Calculated properties

rev-vdW-DF2 gives Ge2Ga2S5 (P-3m1) an atomic volume of 19.3 Å³ per atom.
HSE06@PBE gives trigonal InGa3Se3S (P3m1, no. 156) a calculated min. direct gap of 1.415 eV.
LAK predicts that tetragonal Hf2SnSiO8 (I-4m2, no. 119) has an effective mass of electrons of 0.57 m₀.
DFT (LDA) gives V2GeO (Cmmm) (at 4 GPa) a DOS near EF (about ±0.2 eV) of 0.675 states/eV per atom.
PET-MAD-S 1.6 (machine-learned potential) gives LiZnPSe4 (I-4) (remark: without LO-TO splitting) a maximum zone-center phonon frequency (no LO-TO splitting) of 424 1/cm.
r²SCAN+rVV10 predicts that ilmenite-type SnMnO3 (R-3, no. 148) (5 GPa) has a calculated min. direct gap of 0.743 eV.
DFT (PBE) gives CuAu-ordered GaAlN2 (P-4m2) (remark: doubtful: it includes the strain energy of another functional's geometry) a ΔEf of -0.92 eV atom⁻¹.
PBE+D3(BJ) gives monoclinic SnSiSe4 (P2, no. 3) an atomic volume of 27.6 Å³ per atom.
DFT (PBEsol) gives LaYAl2O6 (I-42m) (-1.2% uniaxial strain along [110]) an atomic volume of 10.4 Å³ per atom.
HSE06@PBE gives rock-salt strontium oxide (Fm-3m, no. 225) a calculated energy gap of 5.02 eV. In the lab, SrO (Fm-3m) shows a band gap of 5.8 eV.
WC gives LiBeP (P4/nmm) a C33 of 124.4 GPa, a C44 of 43.78 GPa, a Voigt-Reuss-Hill Poisson ratio ν_VRH of 0.209, a polycrystalline P-wave velocity of 8.020 km s⁻¹, a polycrystalline shear wave velocity of 4.861 km s⁻¹ and a θD from elastic constants of 681.5 K.
WC gives orthorhombic Cd3SiTe (Pmmm, no. 47) a calculated energy gap of 0.00 eV.